Simulation summary

We ran DFT (PBEsol) on a Sc<sub>Ni</sub> center in orthorhombic NiSi (#62) (remark: not checked against measurements) and found that its relaxation volume ΔV<sub>rel</sub> is 13.0 Å3, its biaxial strain coefficient of the formation energy, (001) plane, tensile strain positive is -122 meV/% and its slope of defect formation energy vs. axial tensile strain, uniaxial stress in the [100] direction is -39 meV/%.
When a Va<sub>Al</sub> center in rhombohedral Al<sub>5</sub>Mo (#167) (Al site, Wyckoff 12c) is calculated with DFT (r2SCAN), the Ω<sub>rel</sub> (supercell size: 192 sites) is -3.9 Å3 and the shortest vacancy–Al distance is 2.58 Å.
When a Hf<sub>Ta</sub> center in cubic Ta (#229) is calculated with DFT (r2SCAN), the Ω<sub>rel</sub> (supercell size: 216 sites) is 3.6 Å3, the d<sub>min</sub>(defect–Ta) is 2.92 Å and the net atomic charge of the Hf defect atom from Bader analysis is 0.93 e.
When As on O's site in monoclinic HfO2 (P21/c) (in its lowest form at each charge) is calculated with hybrid DFT (HSE06) (remark: not checked against measurements), the V<sub>rel</sub> (q = -1, E<sub>F</sub> = VBM) is 7.3 Å3, the relaxation volume for q = -1, E<sub>F</sub> at the CBM is 7.3 Å3, the dE_f/dε_∥ ((001) biaxial strain, tension positive, charge state -1, E<sub>F</sub> = E<sub>VBM</sub>) is -405 meV/% and the strain sensitivity of the charged-state formation energy at the VBM, q = -1, uniaxial tensile stress along [100], signed per unit tensile strain is -69 meV/%.
When N on Si's site next to interstitial C in diamond cubic Si (Fd-3m) (in its lowest form at each charge) is calculated with DFT (r2SCAN), the relaxation volume ΔV<sub>rel</sub> of the 0 charge state is -20.2 Å3, the biaxial strain coefficient of the defect formation energy ((001) plane, tensile positive), lowest value over all orientations, charge state 0 is 63 meV/%, the (dE_f/dε_∥)_max over orientations, (001) biaxial strain, tension positive, q = 0 is 338 meV/%, the lowest slope of formation energy vs. tensile strain among defect orientations, uniaxial stress along [110], charge 0 is 14 meV/% and the maximum ∂E<sub>form</sub>/∂ε over orientations, uniaxial tension along [110] with lateral relaxation, charge state 0 is 221 meV/%.
When nitrogen displaced off-center from the molybdenum lattice site in tetragonal MoSi<sub>2</sub> (#139) is calculated with DFT (r2SCAN), the Ω<sub>rel</sub> (supercell size: 225 sites) is 0.5 Å3, the d<sub>min</sub>(defect–Si) is 1.73 Å, the off-centre displacement of the N defect atom from its site is 1.24 Å and the net atomic charge of the N defect atom from Bader analysis is -2.46 e.
We ran DFT (r2SCAN) on the In<sub>Al</sub>–Va<sub>Al</sub> complex in AlN (most stable configuration on the diffusion path) (remark: a rival form or path lies close; not checked against measurements) and found that its V<sub>rel</sub> (q = -3, E<sub>F</sub> = VBM) is 14.3 Å3 and its relaxation volume for q = -3, E<sub>F</sub> at the CBM is -6.0 Å3.
When a Co<sub>Rh</sub> center in cubic RhAl (#221) is calculated with DFT (r2SCAN) (remark: it's magnetic in only some functionals), the Ω<sub>rel</sub> (supercell size: 216 sites) is -2.6 Å3, the d<sub>min</sub>(defect–Al) is 2.53 Å, the net atomic charge of the Co defect atom from Bader analysis is -1.30 e and the Co defect site moment along the supercell's total magnetic moment is 1.14 Bohr magnetons.
We ran DFT (r2SCAN) on a Pt<sub>Ni</sub> center in orthorhombic Ni<sub>2</sub>Si (#62) (4c Ni position, closest atom Si at 2.29 Å) and found that its Ω<sub>rel</sub> (supercell size: 192 sites) is 6.6 Å3, its d<sub>min</sub>(defect–Si) is 2.39 Å and its net atomic charge of the Pt defect atom from Bader analysis is -1.52 e.
We ran DFT (r2SCAN) on a Ti<sub>Ni</sub> center in CsCl-type NiAl (remark: not checked against measurements) and found that its relaxation volume ΔV<sub>rel</sub> is 9.7 Å3, its solute local moment is 0.9 Bohr magnetons, its defect-induced change in total magnetic moment is 1.5 Bohr magnetons, its biaxial strain coefficient of the formation energy, (001) plane, tensile strain positive is -77 meV/% and its slope of defect formation energy vs. axial tensile strain, uniaxial stress in the [100] direction is -23 meV/%.
When interstitial O next to interstitial O in β-Si3N4 (P63/m) (in its lowest form at each charge) is calculated with hybrid DFT (HSE06) (remark: not checked against measurements), the V<sub>rel</sub> (q = -2, E<sub>F</sub> = VBM) is 11.6 Å3, the relaxation volume for q = -2, E<sub>F</sub> at the CBM is 7.2 Å3, the dE_f/dε_∥ ((001) biaxial strain, tension positive, charge state -2, E<sub>F</sub> = E<sub>VBM</sub>) is -310 meV/%, the strain derivative of the defect formation energy for uniaxial stress along [100] (tensile strain positive), charge state -2, E<sub>F</sub> at the VBM, minimum over defect orientations is -171 meV/% and the maximum strain derivative of the defect formation energy over orientations, uniaxial tension along [100], charge state -2, Fermi level at the VBM is -21 meV/%.
When a Br<sub>O</sub> center in bixbyite In<sub>2</sub>O<sub>3</sub> (lowest-energy configuration for each charge state) is calculated with hybrid DFT (HSE06) (remark: not checked against measurements), the V<sub>rel</sub> (q = +1, E<sub>F</sub> = VBM) is 16.3 Å3, the relaxation volume for q = +1, E<sub>F</sub> at the CBM is 22.3 Å3, the lower bound over defect orientations of the formation energy change per unit tensile biaxial strain in the (001) plane, charge +1, Fermi level at VBM is -208 meV/%, the (dE_f/dε_∥)_max over orientations, (001) biaxial strain, tension positive, q = +1, E<sub>F</sub> = E<sub>VBM</sub> is -133 meV/%, the strain derivative of the defect formation energy for uniaxial stress along [110] (tensile strain positive), charge state +1, E<sub>F</sub> at the VBM, minimum over defect orientations is -133 meV/% and the maximum strain derivative of the defect formation energy over orientations, uniaxial tension along [110], charge state +1, Fermi level at the VBM is 3 meV/%.
We ran hybrid DFT (HSE06) on the B<sub>Si</sub>–Va<sub>Si</sub> complex in 4H-SiC (#186) (most stable configuration on the diffusion path) (remark: a rival form or path lies close; the pair may not be bound; not checked against measurements) and found that its V<sub>rel</sub> (q = -2, E<sub>F</sub> = VBM) is -3.4 Å3 and its relaxation volume for q = -2, E<sub>F</sub> at the CBM is -4.2 Å3.
We ran DFT (r2SCAN) on off-center O on Au's site in AuAl (P21/m) (the 2e Au site whose nearest neighbor is Al at 2.61 Å, cell with β = 92°) and found that its Ω<sub>rel</sub> (supercell size: 240 sites) is -4.7 Å3, its d<sub>min</sub>(defect–Al) is 1.80 Å, its off-centre displacement of the O defect atom from its site is 1.32 Å and its net atomic charge of the O defect atom from Bader analysis is -1.80 e.
When a Pd<sub>Co</sub> center in cubic CoSi (#198) is calculated with DFT (r2SCAN), the Ω<sub>rel</sub> (supercell size: 216 sites) is 6.5 Å3, the d<sub>min</sub>(defect–Si) is 2.39 Å and the net atomic charge of the Pd defect atom from Bader analysis is -0.95 e.
When a Re<sub>Ti</sub> center in TiN is calculated with DFT (PBEsol) (remark: not checked against measurements), the relaxation volume ΔV<sub>rel</sub> is 0.6 Å3, the biaxial strain coefficient of the formation energy, (001) plane, tensile strain positive is -19 meV/% and the slope of defect formation energy vs. axial tensile strain, uniaxial stress in the [100] direction is -8 meV/%.